Simulation summary

compound & space group & method & remark & energy of mixing from ZrTi2N3 and HfTi2N3 in the P2/m structure [meV/atom] \\
\hline
HfZrTi$_{4}$N$_{6}$ & No. 6 & GGA-PBE & doubtful: it includes the strain energy of another functional's geometry & -1.070 \\